Computed values

compound & symmetry & functional & S K-edge XLD [Mb] & Bethe-Salpeter exciton binding energy E_b of the first S 1s absorption peak [eV] \\
\hline
Na2SiOS2 & Cmc21 & BSE on r²SCAN & 0.25 & -0.5 \\
HgSO4 & Pmn21 & BSE on r²SCAN & 0.62 & -3.0 \\